Calculated properties

[r2SCAN] orthorhombic Ba₆Ti₅S₁₅F (C222₁): hole mass parallel to the c-axis = 2.2 m_e, mh* (∥ b) = 2.3 m_e, hole effective mass along the a axis = 2.8 m_e
[r2SCAN+rVV10] orthorhombic Au₃Bi₂Sb (Cmcm): V/N = 24.5 Å^3/atom
[r2SCAN+rVV10] monoclinic AlSnS₂ (C2/c): VBM-referenced center of mass of the occupied S 3p partial DOS = -3.96 eV
[r2SCAN + spin-orbit coupling] rhombohedral Na₄InIr₃S₈ (R-3m): spin-splitting energy ΔE (VB) = 0.00 meV, linear spin-splitting coefficient for holes = 0.00 eV Å, conduction-band spin splitting = 0.00 meV, conduction band spin splitting parameter αc = 0.00 eV Å
[r2SCAN+rVV10] orthorhombic Cs₂PbI₃Cl (Immm): calculated direct band gap with SOC = 1.47 eV
[r2SCAN] monoclinic Y₆RhP₂Se₃ (C2/m): formation enthalpy = -1.81 eV per atom
[r2SCAN] Y2TiPt4Ga3 (P-4m2): calculated energy gap = 0.00 eV
[HSE06] SeO2 (P212121): calculated energy gap = 4.80 eV